Relaxed structures from a DFT study of these cases:
- N on Si's site with added H near the interface of HfO2 on Si(001)
- N on Si's site near the interface of HfO2 on Si(001)

They can include metastable forms and reference structures, such as a clean host or a free molecule. Learned potentials proposed many of the starting structures, and made any amorphous part.

A periodic cell (H5Hf39NO90Si103), relaxed in HSE06:
238
Lattice="10.8885 0 0 0 10.8885 0 -0.3885 -0.5417 31.6355" pbc="T T T"
O 1.261 9.312 0.181
O 1.133 4.099 0.3
Si 7.59 8.365 0.403
Si 0.123 10.473 0.402
Si 5.312 10.684 0.435
Si 2.373 3.059 0.547
Si 5.784 4.959 0.735
Si 10.836 5.169 0.658
Si 2.333 8.198 0.711
Si 7.385 3.161 0.767
Si 1.192 1.298 1.68
Si 9.275 9.472 1.691
Si 6.471 1.313 1.855
Si 9.251 4.017 1.923
Si 3.922 4.098 1.936
Si 6.638 6.78 1.908
Si 3.867 9.487 1.887
Si 1.087 6.722 1.989
Si 7.951 -0.043 3.112
Si 10.666 2.581 3.135
Si 2.485 -0.004 3.18
Si 5.214 8.102 3.232
Si 10.559 8.132 3.198
Si 5.148 2.637 3.284
Si 2.528 5.418 3.286
Si 7.987 5.448 3.297
Si 9.287 1.286 4.533
Si 1.12 3.99 4.524
Si 1.085 9.501 4.515
Si 6.595 9.495 4.524
Si 3.797 1.3 4.626
Si 6.558 4.041 4.569
Si 3.844 6.786 4.63
Si 9.31 6.787 4.651
Si 5.207 -0.065 5.903
Si 10.62 -0.063 5.915
Si 7.927 2.661 5.896
Si 10.681 5.371 5.912
Si 2.438 8.144 5.914
Si 7.907 8.142 5.939
Si 2.439 2.669 5.951
Si 5.193 5.388 5.951
Si 9.285 4.029 7.249
Si 1.072 1.306 7.284
Si 6.547 1.306 7.268
Si 3.811 4.029 7.306
Si 1.117 6.745 7.289
Si 6.551 6.772 7.284
Si 3.825 9.482 7.258
Si 9.265 9.481 7.304
Si 2.458 -0.053 8.604
Si 7.878 -0.059 8.649
Si 5.181 2.654 8.641
Si 10.607 2.673 8.634
Si 7.929 5.397 8.598
Si 5.163 8.115 8.625
Si 10.617 8.091 8.639
Si 2.461 5.394 8.674
Si 6.556 4.059 9.948
Si 3.795 1.285 9.992
Si 9.223 1.33 9.98
Si 1.075 4.017 10.013
Si 9.259 6.727 10.01
Si 3.838 6.763 10.012
Si 1.115 9.461 9.957
Si 6.502 9.462 10.012
Si 10.607 -0.061 11.253
Si 7.875 2.715 11.334
Si 5.213 5.391 11.337
Si 7.834 8.045 11.347
Si 2.466 8.123 11.349
Si 5.123 -0.075 11.38
Si 2.444 2.646 11.354
Si 10.614 5.375 11.391
Si 6.436 1.408 12.647
Si 9.234 9.46 12.558
Si 1.028 1.272 12.664
Si 3.84 4.034 12.659
Si 1.15 6.732 12.699
Si 9.211 4.043 12.761
Si 6.509 6.701 12.811
Si 3.783 9.442 12.793
Si 7.864 0.007 13.789
Si 10.583 8.098 13.906
Si 10.622 2.674 14.046
Si 2.343 -0.066 14.075
Si 5.102 2.715 14.132
Si 2.559 5.37 14.067
Si 7.851 5.324 14.224
Si 5.098 8.018 14.185
Si 9.175 1.267 15.241
Si 6.569 9.564 15.153
Si 3.434 1.559 15.392
Si 1.272 3.883 15.37
Si 9.414 6.687 15.364
Si 1.037 9.333 15.373
Si 6.447 3.968 15.666
Si 3.86 6.574 15.706
N 2.341 2.701 16.177
Si 8.093 8.323 16.393
Si 10.296 10.566 16.495
O 4.17 0.723 16.608
Si 0.326 5.708 16.629
Si 1.91 7.521 16.608
Si 7.655 2.253 16.736
Si 5.575 -0.08 16.874
H 2.899 3.181 16.902
O 9.14 9.48 17.166
O 6.687 1.034 17.339
O 7.007 7.639 17.331
Si 5.074 5.061 17.354
H 8.385 2.819 17.897
O 10.605 0.391 17.956
H 2.039 7.949 18.024
O 4.115 3.967 18.096
O 5.182 9.777 18.078
O -0.023 5.348 18.16
O 5.858 5.798 18.613
Hf 6.042 7.956 19.049
Hf 9.22 10.222 19.261
Hf 0.937 1.343 19.447
O 7.771 8.956 19.419
O 1.772 10.334 19.485
O 3.974 7.933 19.601
O 10.589 2.85 19.657
Hf 3.783 10.057 19.715
O 8.142 0.899 19.929
O 4.414 1.143 19.851
Hf 10.176 4.874 19.946
O 8.662 6.182 19.871
Hf 4.068 3.326 20.112
O 6.099 3.059 20.152
O 10.186 8.822 20.277
O 2.59 4.712 20.496
Hf 6.932 5.012 20.527
O 10.604 0.443 20.742
O 8.6 3.814 20.702
O 5.544 9.818 20.706
Hf 6.284 0.995 20.797
O 2.186 2.175 20.756
O 6.608 7.174 20.834
O 4.913 5.121 21.096
Hf 3.405 6.665 21.148
Hf 8.482 7.886 21.215
Hf 9.258 2.045 21.389
O 0.413 5.294 21.524
Hf 0.92 9.577 21.477
O 1.579 7.676 21.583
O 2.972 10.174 21.613
O 7.75 9.857 21.892
O 7.4 1.963 22.237
O 4.047 2.944 22.249
Hf 1.778 3.855 22.231
O 9.196 6.344 22.44
O 4.466 7.739 22.36
O -0.12 2.822 22.489
O 6.967 4.919 22.564
O 5.322 0.55 22.67
Hf 3.306 0.89 22.773
O 10.233 8.723 22.806
Hf 5.809 9.113 22.756
O 3.098 5.49 22.947
Hf 0.217 6.761 23.006
Hf 5.05 4.542 23.238
O 1.102 -0.269 23.281
O 7.511 7.974 23.303
O 9.321 0.782 23.384
O 2.079 2.257 23.584
Hf 8.702 9.777 23.734
Hf 0.274 1.501 24.068
Hf 6.836 1.508 24.137
O 0.93 5.06 24.061
Hf 7.902 6.016 24.053
O 1.679 7.75 24.347
O 6.771 10.376 24.392
O 3.374 -0.217 24.489
O 5.953 3.233 24.457
O 5.796 6.003 24.538
O 5.059 8.618 24.777
O 9.998 6.662 24.853
Hf 2.67 6.027 24.962
O 3.702 4.271 25.088
O 8.615 4.42 25.25
Hf 1.704 9.599 25.264
O 0.324 2.878 25.526
O 5.216 1.312 25.651
O 8.911 9.616 25.725
O 0.801 0.437 25.78
O 8.056 1.521 25.789
Hf -0.295 4.819 25.779
O 7.724 7.038 25.883
Hf 4.826 10.267 25.93
Hf 5.749 7.264 26.111
Hf 4.478 3.023 26.371
O 3.727 6.866 26.49
O 1.483 5.693 26.567
Hf 9.483 7.778 26.587
O 0.401 8.754 26.717
O 3.093 9.523 26.785
Hf 7.893 3.285 26.9
O 6.028 4.172 26.93
O 6.283 9.193 27.074
Hf 8.083 -0.148 27.344
O 2.605 2.693 27.332
Hf 0.566 1.84 27.351
O 9.876 3.404 27.368
O 9.978 6.004 27.53
O 9.895 0.513 27.859
O 4.57 0.288 27.976
O 7.18 1.679 28.06
Hf 2.449 6.689 28.145
O 6.177 6.721 28.128
O 8.984 8.916 28.225
O 1.497 0.235 28.557
O 3.772 5.269 28.648
Hf -0.012 9.741 28.703
O 4.812 2.929 28.803
O 7.902 4.31 28.764
Hf 3.163 9.946 28.827
Hf 5.933 4.875 28.91
Hf 10.212 4.642 29.033
O 1.677 8.477 29
O 0.633 2.991 29.078
O 6.984 -0.478 29.221
Hf 2.608 3.612 29.152
O 1.314 5.373 29.204
O 4.355 8.372 29.194
Hf 6.344 8.464 29.194
Hf 5.711 1.146 29.3
O 7.45 7.346 30.515
O 10.231 10.268 30.517
O 4.415 -0.08 30.631
O 2.783 2.443 30.771
O 5.363 4.844 30.812
H 7.214 2.28 30.921
O 9.805 5.128 30.907
H 2.604 6.978 31.198
O 6.033 8.989 31.597

A periodic cell (H5Hf39NO90Si103, charge -1, net moment 1 μB), relaxed in HSE06:
238
Lattice="10.8885 0 0 0 10.8885 0 -0.3885 -0.5417 31.6355" pbc="T T T"
O 6.462 9.57 0.003
O 1.3 9.336 0.183
O 1.145 4.119 0.321
Si 7.614 8.396 0.415
Si 0.147 10.485 0.391
Si 5.347 10.721 0.443
Si 2.385 3.077 0.564
Si 5.81 4.985 0.737
Si 10.847 5.19 0.661
Si 2.367 8.223 0.722
Si 7.414 3.189 0.776
Si 1.206 1.316 1.69
Si 9.304 9.497 1.7
Si 6.499 1.348 1.871
Si 9.268 4.047 1.944
Si 3.945 4.125 1.94
Si 6.659 6.807 1.917
Si 3.896 9.521 1.895
Si 1.105 6.749 1.989
Si 7.978 -0.013 3.122
Si 10.685 2.607 3.149
Si 2.51 0.023 3.195
Si 5.237 8.133 3.242
Si 10.586 8.16 3.209
Si 5.175 2.673 3.294
Si 2.548 5.447 3.289
Si 8.007 5.481 3.314
Si 1.142 4.02 4.535
Si 1.108 9.529 4.531
Si 6.619 9.527 4.533
Si 3.829 1.336 4.638
Si 9.307 1.315 4.55
Si 6.578 4.075 4.588
Si 3.862 6.817 4.639
Si 9.333 6.821 4.667
Si 5.24 -0.029 5.921
Si 10.642 -0.032 5.931
Si 7.947 2.692 5.914
Si 10.704 5.404 5.929
Si 2.459 8.174 5.933
Si 2.468 2.704 5.96
Si 5.211 5.423 5.966
Si 7.929 8.181 5.953
Si 1.106 1.336 7.29
Si 6.582 1.336 7.3
Si 3.828 4.068 7.324
Si 9.308 4.059 7.264
Si 1.137 6.776 7.315
Si 6.567 6.815 7.295
Si 3.844 9.523 7.269
Si 9.286 9.515 7.325
Si 2.471 -0.027 8.629
Si 10.654 2.708 8.637
Si 7.945 5.434 8.599
Si 5.18 8.166 8.637
Si 7.931 -0.014 8.694
Si 5.185 2.678 8.654
Si 2.484 5.433 8.706
Si 10.634 8.127 8.663
Si 6.562 4.094 9.931
Si 3.794 1.317 10.021
Si 9.328 1.36 10.018
Si 1.099 4.044 10.044
Si 3.846 6.832 10.034
Si 9.275 6.755 10.022
Si 1.126 9.493 9.997
Si 6.517 9.512 10.027
Si 7.934 2.77 11.273
Si 5.217 5.428 11.318
Si 7.848 8.084 11.343
Si 5.125 -0.038 11.403
Si 10.701 -0.019 11.368
Si 2.441 2.661 11.41
Si 10.635 5.41 11.412
Si 2.457 8.165 11.407
Si 6.506 1.473 12.559
Si 3.835 4.089 12.647
Si 9.25 9.48 12.574
Si 9.216 4.075 12.751
Si 1.149 6.75 12.768
Si 6.52 6.722 12.779
Si 3.783 9.487 12.85
Si 1.139 1.29 12.864
Si 7.825 0.017 13.744
Si 5.316 2.913 13.955
Si 10.562 8.129 13.961
Si 10.543 2.678 14.077
Si 2.556 5.354 14.126
Si 5.078 7.987 14.141
Si 7.886 5.406 14.193
Si 2.509 -0.047 14.361
Si 6.389 9.667 15.06
Si 9.032 1.288 15.264
Si 1.199 3.87 15.372
Si 9.312 6.798 15.438
Si 0.991 9.372 15.431
N 3.441 0.808 15.603
Si 6.464 4.137 15.612
Si 3.835 6.628 15.743
H 4.006 3.135 16.294
Si 4.918 0.125 16.382
Si 2.802 2.301 16.365
Si 7.899 8.487 16.389
Si 10.204 -0.271 16.511
Si 7.321 2.24 16.622
Si 0.26 5.729 16.629
Si 1.85 7.536 16.638
O 5.972 1.299 16.872
O 9.015 9.56 17.157
O 6.707 7.98 17.318
Si 5.132 5.202 17.38
O 4.433 10.186 17.69
O 2.286 1.982 17.885
O 10.545 0.393 17.974
H 7.907 2.526 17.951
H 1.965 7.896 18.073
O 4.195 4.197 18.225
O -0.058 5.312 18.151
O 6.052 5.865 18.595
Hf 6.056 7.961 19.201
Hf 1.052 1.372 19.341
Hf 9.263 10.204 19.297
O 7.853 8.854 19.449
O 1.684 10.282 19.501
O 3.966 7.913 19.55
Hf 3.707 10.053 19.589
O 10.609 2.796 19.719
O 8.092 0.85 19.858
Hf 10.183 4.812 19.945
O 8.678 6.139 19.901
O 4.345 1.129 19.972
O 6.072 3.026 20.125
Hf 4.032 3.292 20.057
O 10.227 8.731 20.253
O 5.581 9.773 20.428
O 2.543 4.628 20.511
Hf 6.936 4.971 20.508
O 8.582 3.751 20.644
O 10.529 0.36 20.74
Hf 6.265 0.98 20.753
O 2.127 2.047 20.933
O 6.64 7.135 20.917
O 4.897 5.109 21.05
Hf 3.366 6.629 21.117
Hf 8.55 7.839 21.222
Hf 9.285 1.981 21.347
Hf 0.907 9.567 21.435
O 0.398 5.241 21.538
O 1.561 7.63 21.575
O 2.951 10.127 21.575
O 7.708 9.808 21.888
O 7.4 1.917 22.193
O 4.062 2.925 22.235
Hf 1.755 3.785 22.247
O 4.445 7.738 22.281
O -0.153 2.783 22.524
O 6.961 4.876 22.547
O 9.194 6.272 22.465
O 5.326 0.442 22.595
Hf 3.307 0.899 22.631
Hf 5.81 9.066 22.723
O 10.173 8.652 22.77
O 3.102 5.475 22.929
Hf 0.218 6.719 22.997
Hf 5.048 4.51 23.201
O 1.028 -0.355 23.302
O 7.506 7.941 23.339
O 9.277 0.752 23.41
O 2.088 2.186 23.612
Hf 8.686 9.734 23.723
Hf 7.889 5.976 24.044
Hf 0.268 1.449 24.065
Hf 6.863 1.48 24.097
O 0.936 5.019 24.065
O 1.674 7.707 24.34
O 3.368 -0.267 24.418
O 5.973 3.205 24.425
O 6.748 10.355 24.394
O 5.779 5.97 24.523
O 5.069 8.567 24.719
Hf 2.673 5.992 24.939
O 10.002 6.626 24.858
O 3.696 4.229 25.055
O 8.611 4.385 25.244
Hf 1.714 9.585 25.201
O 0.31 2.836 25.523
O 5.207 1.289 25.593
O 8.902 9.578 25.713
O 0.819 0.405 25.79
O 8.046 1.495 25.783
Hf -0.301 4.78 25.769
Hf 4.833 10.243 25.841
O 7.718 6.979 25.896
Hf 5.746 7.236 26.093
Hf 4.465 2.983 26.329
O 3.723 6.828 26.481
O 1.484 5.642 26.552
Hf 9.483 7.745 26.572
O 0.397 8.722 26.71
O 3.115 9.489 26.742
Hf 7.879 3.261 26.885
O 6.002 4.13 26.921
O 6.273 9.167 27.039
Hf 8.077 -0.166 27.321
Hf 0.564 1.809 27.34
O 2.608 2.669 27.325
O 9.863 3.369 27.367
O 9.985 5.972 27.528
O 9.896 0.477 27.843
O 4.571 0.292 27.931
O 7.186 1.666 28.052
Hf 2.411 6.64 28.112
O 6.161 6.696 28.121
O 8.975 8.882 28.216
O 1.502 0.203 28.548
O 3.754 5.254 28.657
Hf -0.006 9.707 28.675
O 4.805 2.917 28.837
O 7.89 4.298 28.751
Hf 3.179 9.914 28.751
Hf 5.915 4.849 28.9
Hf 10.196 4.608 29.025
O 1.7 8.439 28.97
O 0.628 2.958 29.074
Hf 2.603 3.585 29.146
O 6.993 -0.493 29.19
O 1.297 5.338 29.2
O 4.413 8.419 29.238
Hf 6.386 8.448 29.164
Hf 5.7 1.125 29.273
O 7.475 7.369 30.532
O 10.247 10.247 30.502
O 4.465 -0.033 30.648
O 2.778 2.448 30.784
O 5.389 4.868 30.815
H 7.258 2.304 30.939
O 9.806 5.116 30.904
H 2.639 6.996 31.214

A periodic cell (H5Hf39NO90Si103, charge -2), relaxed in HSE06:
238
Lattice="10.8885 0 0 0 10.8885 0 -0.3885 -0.5417 31.6355" pbc="T T T"
O 6.463 9.588 0.112
O 1.316 9.371 0.197
O 1.117 4.13 0.352
Si 7.615 8.419 0.447
Si 0.142 10.5 0.387
Si 5.338 10.734 0.482
Si 2.356 3.088 0.588
Si 5.812 5.043 0.739
Si 10.826 5.216 0.664
Si 2.372 8.248 0.736
Si 7.41 3.232 0.777
Si 1.18 1.336 1.703
Si 9.306 9.526 1.715
Si 6.49 1.393 1.876
Si 3.937 4.165 1.925
Si 3.884 9.548 1.925
Si 9.251 4.086 1.961
Si 1.093 6.78 1.987
Si 6.662 6.838 1.952
Si 7.977 0.032 3.122
Si 2.492 0.054 3.204
Si 10.673 2.643 3.156
Si 10.587 8.195 3.218
Si 5.167 2.721 3.294
Si 2.546 5.484 3.283
Si 8.004 5.516 3.34
Si 5.235 8.168 3.262
Si 1.139 4.059 4.53
Si 1.101 9.565 4.543
Si 6.617 9.574 4.536
Si 3.814 1.377 4.63
Si 9.298 1.357 4.558
Si 6.569 4.113 4.598
Si 3.854 6.853 4.644
Si 9.332 6.862 4.676
Si 5.228 0.017 5.913
Si 10.637 0.011 5.934
Si 7.941 2.736 5.919
Si 10.706 5.444 5.926
Si 2.458 8.214 5.937
Si 2.46 2.744 5.958
Si 5.206 5.465 5.97
Si 7.926 8.225 5.953
Si 1.095 1.385 7.294
Si 6.564 1.386 7.289
Si 3.826 4.104 7.316
Si 9.306 4.107 7.263
Si 1.135 6.818 7.31
Si 6.565 6.858 7.293
Si 3.844 9.566 7.269
Si 9.28 9.56 7.321
Si 2.477 0.03 8.62
Si 10.635 2.754 8.645
Si 7.952 5.49 8.601
Si 5.179 8.204 8.637
Si 7.904 0.028 8.667
Si 5.194 2.738 8.655
Si 2.481 5.467 8.687
Si 10.633 8.173 8.652
Si 6.574 4.157 9.941
Si 3.808 1.374 10.009
Si 9.262 1.412 9.996
Si 1.097 4.097 10.031
Si 3.847 6.849 10.015
Si 9.277 6.815 10.025
Si 1.123 9.548 9.97
Si 6.521 9.553 10.02
Si 10.64 0.026 11.296
Si 7.909 2.821 11.309
Si 5.237 5.493 11.332
Si 5.143 0.015 11.385
Si 2.455 2.727 11.384
Si 10.64 5.465 11.402
Si 7.857 8.148 11.356
Si 2.462 8.199 11.352
Si 6.484 1.514 12.611
Si 3.865 4.14 12.646
Si 9.25 9.55 12.593
Si 1.065 1.343 12.727
Si 1.151 6.826 12.736
Si 9.239 4.13 12.756
Si 6.529 6.811 12.806
Si 3.793 9.512 12.77
Si 7.873 0.119 13.795
Si 10.576 8.186 13.967
Si 2.425 -0.005 14.116
Si 5.16 2.822 14.076
Si 10.627 2.765 14.07
Si 2.606 5.481 14.072
Si 7.895 5.45 14.192
Si 5.113 8.135 14.168
Si 6.465 9.779 15.144
Si 9.157 1.371 15.286
Si 1.355 3.947 15.332
Si 3.602 1.609 15.386
Si 9.362 6.812 15.448
Si 1.043 9.434 15.41
Si 6.483 4.122 15.588
Si 3.892 6.712 15.712
N 2.426 2.746 16.007
Si 7.963 8.516 16.402
Si 10.277 -0.228 16.543
Si 0.337 5.74 16.642
Si 1.902 7.591 16.622
Si 5.217 0.314 16.666
Si 7.571 2.389 16.717
H 2.476 2.729 17.049
O 6.418 1.31 17.228
O 9.086 9.589 17.16
Si 5.188 5.234 17.308
O 6.749 8.003 17.301
H 8.269 2.897 17.924
O 4.622 10.309 17.881
O 10.61 0.412 18.015
H 2.025 7.998 18.042
O 4.244 4.188 18.057
O -0.008 5.293 18.15
O 2.593 2.192 18.592
O 6.066 5.887 18.557
Hf 6.076 7.976 19.191
Hf 9.279 10.214 19.33
Hf 1.095 1.355 19.444
O 7.868 8.859 19.436
O 3.981 7.915 19.543
O 1.693 10.236 19.553
Hf 3.704 10.02 19.706
O 10.617 2.772 19.798
Hf 3.915 3.206 19.845
O 8.103 0.861 19.874
Hf 10.19 4.782 19.943
O 8.683 6.109 19.87
O 6.009 2.985 20.058
O 10.243 8.695 20.229
O 4.277 1.061 20.288
O 2.52 4.523 20.488
Hf 6.911 4.946 20.468
O 5.603 9.737 20.522
O 8.566 3.731 20.629
O 10.479 0.296 20.827
Hf 6.278 1.02 20.781
O 6.66 7.123 20.89
O 4.893 5.141 21.008
Hf 3.38 6.601 21.106
O 1.949 1.844 21.208
Hf 8.581 7.797 21.202
Hf 9.301 1.976 21.38
O 0.412 5.178 21.536
Hf 0.891 9.521 21.469
O 1.548 7.581 21.56
O 2.935 10.042 21.668
O 7.782 9.758 21.879
O 7.407 1.938 22.203
O 3.97 2.965 22.177
Hf 1.778 3.712 22.273
O 4.466 7.702 22.265
O 9.199 6.199 22.441
O 6.944 4.839 22.516
Hf 3.347 0.916 22.573
O -0.169 2.767 22.616
O 5.38 0.448 22.65
O 10.168 8.56 22.737
Hf 5.855 9.033 22.682
O 3.075 5.493 22.896
Hf 0.223 6.651 22.975
Hf 5.011 4.503 23.118
O 7.522 7.882 23.323
O 0.925 10.431 23.386
O 9.239 0.747 23.475
O 2.147 2.113 23.722
Hf 8.732 9.694 23.716
Hf 7.89 5.925 24.023
Hf 0.294 1.407 24.095
Hf 6.894 1.406 24.098
O 0.938 4.967 24.076
O 5.842 3.101 24.347
O 1.655 7.675 24.333
O 3.357 -0.316 24.435
O 6.807 10.282 24.357
O 5.796 5.893 24.526
O 5.086 8.516 24.706
O 9.996 6.562 24.849
O 3.667 4.232 24.943
Hf 2.652 5.981 24.924
Hf 1.716 9.553 25.198
O 8.581 4.323 25.268
O 5.295 1.183 25.611
O 0.321 2.792 25.566
O 8.929 9.531 25.718
O 0.845 0.366 25.835
O 8.031 1.443 25.833
Hf -0.317 4.727 25.77
Hf 4.819 10.171 25.828
O 7.726 6.934 25.884
Hf 4.452 2.919 26.111
Hf 5.754 7.18 26.07
O 3.726 6.778 26.474
O 1.479 5.601 26.551
Hf 9.488 7.701 26.562
O 0.409 8.663 26.733
O 3.128 9.433 26.767
Hf 7.869 3.202 26.937
O 5.916 3.95 26.963
O 6.287 9.117 27.03
Hf 8.078 -0.21 27.336
O 2.707 2.626 27.322
Hf 0.572 1.755 27.366
O 9.856 3.314 27.404
O 9.992 5.92 27.529
O 9.91 0.423 27.853
O 4.571 0.275 27.957
O 7.226 1.613 28.123
Hf 2.412 6.592 28.102
O 6.161 6.623 28.095
O 8.985 8.819 28.219
O 1.513 0.152 28.574
O 3.763 5.21 28.661
Hf 0.008 9.649 28.674
O 7.861 4.268 28.756
Hf 3.198 9.872 28.762
Hf 5.887 4.785 28.934
Hf 10.241 4.572 29.027
O 1.718 8.385 28.987
O 0.676 2.923 29.067
Hf 2.666 3.523 29.147
Hf 6.412 8.381 29.121
O 4.855 2.891 29.17
O 1.318 5.297 29.211
O 7.007 10.322 29.203
Hf 5.709 1.072 29.309
O 4.45 8.394 29.262
O 10.237 10.225 30.496
O 7.481 7.399 30.567
O 4.459 -0.061 30.677
O 2.725 2.406 30.815
O 5.418 5.026 30.852
O 9.802 5.113 30.892
H 7.319 2.339 30.964
H 2.656 7.023 31.237

A periodic cell (H4Hf39O90Si104), relaxed in r2SCAN:
237
Lattice="10.8885 0 0 0 10.8885 0 -0.3885 -0.5417 31.6355" pbc="T T T"
O 1.313 9.332 0.148
O 1.176 4.131 0.262
Si 7.622 8.366 0.369
Si 0.145 10.464 0.389
Si 5.344 10.696 0.416
Si 2.392 3.057 0.526
Si 10.855 5.173 0.64
Si 7.431 3.162 0.72
Si 5.814 4.957 0.709
Si 2.377 8.202 0.673
Si 1.222 1.297 1.663
Si 9.31 9.46 1.68
Si 6.521 1.321 1.828
Si 9.289 4.008 1.911
Si 3.96 4.089 1.914
Si 6.681 6.778 1.882
Si 3.913 9.484 1.865
Si 1.127 6.73 1.956
Si 7.999 -0.036 3.096
Si 10.712 2.586 3.131
Si 2.536 -0.001 3.162
Si 5.267 8.107 3.215
Si 10.613 8.135 3.187
Si 5.203 2.642 3.269
Si 2.572 5.426 3.26
Si 8.036 5.454 3.281
Si 9.34 1.286 4.528
Si 1.176 3.999 4.517
Si 1.141 9.506 4.507
Si 6.651 9.499 4.514
Si 3.86 1.299 4.614
Si 6.613 4.046 4.561
Si 3.898 6.788 4.611
Si 9.368 6.787 4.641
Si 5.276 -0.058 5.907
Si 10.684 -0.054 5.912
Si 2.511 2.678 5.941
Si 7.99 2.671 5.893
Si 5.255 5.399 5.941
Si 10.743 5.382 5.916
Si 2.503 8.152 5.908
Si 7.973 8.152 5.932
Si 1.147 1.315 7.278
Si 6.626 1.314 7.277
Si 3.886 4.038 7.302
Si 9.353 4.035 7.255
Si 1.188 6.757 7.295
Si 6.618 6.779 7.278
Si 3.895 9.485 7.262
Si 9.336 9.487 7.304
Si 2.535 -0.039 8.608
Si 5.261 2.671 8.647
Si 10.696 2.686 8.637
Si 7.998 5.412 8.602
Si 5.239 8.12 8.632
Si 7.974 -0.042 8.664
Si 2.542 5.404 8.676
Si 10.696 8.113 8.651
Si 3.87 1.307 9.997
Si 9.346 1.336 10.004
Si 1.163 4.03 10.024
Si 6.643 4.068 9.965
Si 9.337 6.74 10.012
Si 3.919 6.762 10.028
Si 1.197 9.486 9.978
Si 6.584 9.476 10.01
Si 10.742 -0.023 11.328
Si 8.001 2.735 11.336
Si 7.928 8.074 11.35
Si 5.209 -0.051 11.37
Si 2.526 2.662 11.385
Si 5.289 5.383 11.369
Si 10.704 5.395 11.396
Si 2.546 8.137 11.357
Si 6.563 1.414 12.617
Si 9.336 9.48 12.576
Si 3.919 4.019 12.716
Si 1.223 6.757 12.717
Si 1.177 1.31 12.785
Si 9.347 4.045 12.785
Si 6.607 6.715 12.798
Si 3.865 9.471 12.781
Si 7.97 0.031 13.8
Si 10.671 8.135 13.95
Si 5.253 2.682 14.126
Si 2.629 5.401 14.087
Si 5.202 8.07 14.135
Si 2.525 -0.044 14.185
Si -0.143 2.712 14.161
Si 7.979 5.356 14.198
Si 6.667 9.58 15.145
Si 9.222 1.306 15.294
Si 9.451 6.752 15.405
Si 1.102 9.406 15.423
Si 1.295 4.079 15.509
Si 3.945 1.289 15.558
Si 6.577 4.01 15.6
Si 3.905 6.71 15.632
Si 8.096 8.329 16.428
Si 10.309 10.588 16.552
Si 5.537 -0.029 16.743
Si 0.321 5.852 16.712
Si 1.965 7.606 16.653
Si 7.665 2.279 16.78
Si 2.895 2.949 16.885
Si 5.125 5.191 17.099
O 9.162 9.472 17.194
O 6.62 1.094 17.323
O 6.96 7.638 17.322
O 4.013 4.005 17.564
O 10.567 0.417 18.014
H 8.367 2.824 17.968
O 4.984 9.879 17.956
H 2.146 8.037 18.057
O -0.035 5.404 18.223
O 2.331 2.312 18.281
O 5.713 5.745 18.527
Hf 5.954 7.991 19.027
Hf 9.205 10.223 19.301
O 7.694 8.975 19.397
Hf 0.972 1.389 19.455
O 1.65 10.286 19.535
O 3.887 7.881 19.57
Hf 3.656 9.992 19.698
O 10.552 2.831 19.778
O 8.555 6.142 19.838
O 8.062 0.892 19.874
O 4.307 1.054 19.923
O 5.952 3.006 20.023
Hf 10.092 4.851 19.965
Hf 3.918 3.162 20.195
O 10.092 8.737 20.296
Hf 6.808 4.949 20.436
O 2.459 4.551 20.476
O 5.468 9.72 20.615
O 8.482 3.769 20.651
O 6.496 7.121 20.739
O 10.463 0.37 20.777
Hf 6.225 0.891 20.765
O 4.794 5.053 21.044
O 2.064 1.962 21.062
Hf 3.316 6.611 21.129
Hf 8.362 7.844 21.164
Hf 9.188 2.002 21.377
O 0.328 5.274 21.538
Hf 0.838 9.574 21.47
O 1.501 7.641 21.57
O 2.93 10.064 21.628
O 7.608 9.892 21.876
O 7.288 1.936 22.177
O 4.025 2.876 22.231
Hf 1.643 3.805 22.278
O 4.4 7.663 22.322
O 9.12 6.345 22.408
O 6.881 4.937 22.487
O 5.223 0.465 22.637
O -0.244 2.822 22.553
Hf 3.179 0.863 22.737
Hf 5.68 9.109 22.744
O 10.167 8.734 22.844
O 3.015 5.432 22.925
Hf 0.143 6.763 22.993
Hf 4.997 4.526 23.214
O 7.398 7.96 23.237
O 1.055 -0.248 23.256
O 9.204 0.768 23.39
O 2.021 2.256 23.676
Hf 8.604 9.754 23.709
Hf 7.819 6.006 24.009
Hf 0.191 1.478 24.084
Hf 6.768 1.485 24.09
O 0.847 5.04 24.054
O 1.621 7.73 24.337
O 5.962 3.243 24.397
O 6.66 10.353 24.421
O 3.286 -0.252 24.487
O 5.711 5.991 24.505
O 4.952 8.589 24.746
O 9.92 6.655 24.832
Hf 2.602 5.994 24.943
O 3.648 4.241 25.083
O 8.531 4.417 25.207
Hf 1.643 9.577 25.259
O 0.236 2.86 25.535
O 5.118 1.331 25.591
O 8.85 9.616 25.699
O 0.711 0.4 25.79
O 7.982 1.513 25.759
Hf 10.503 4.804 25.762
O 7.638 7.043 25.834
Hf 4.768 10.271 25.891
Hf 5.662 7.254 26.089
Hf 4.373 2.995 26.396
O 1.397 5.661 26.542
O 3.648 6.832 26.482
Hf 9.396 7.771 26.565
O 0.336 8.707 26.725
Hf 7.788 3.286 26.844
O 3.039 9.487 26.781
O 5.929 4.186 26.888
O 6.217 9.197 27.043
Hf 7.998 -0.137 27.306
O 2.499 2.693 27.335
Hf 0.469 1.826 27.356
O 9.765 3.382 27.353
O 9.88 5.992 27.505
O 4.484 0.32 27.937
O 9.808 0.496 27.859
O 7.085 1.697 28.014
Hf 2.326 6.67 28.114
O 6.107 6.729 28.103
O 8.885 8.897 28.209
O 1.423 0.22 28.546
O 7.815 4.322 28.737
O 3.667 5.287 28.671
Hf -0.081 9.719 28.682
O 4.724 2.948 28.758
Hf 3.111 9.93 28.805
Hf 5.847 4.887 28.874
Hf 10.083 4.626 29.015
O 1.629 8.462 28.995
O 0.523 2.975 29.087
Hf 2.499 3.618 29.148
O 6.924 -0.448 29.186
O 1.192 5.368 29.177
O 4.364 8.433 29.232
Hf 6.349 8.475 29.17
Hf 5.625 1.163 29.273
O 7.472 7.343 30.478
O 10.196 10.233 30.509
O 4.411 -0.044 30.639
O 2.769 2.42 30.73
O 5.346 4.854 30.79
H 7.251 2.283 30.875
O 9.758 5.112 30.909
H 2.641 6.982 31.153
O 6.072 9.005 31.568
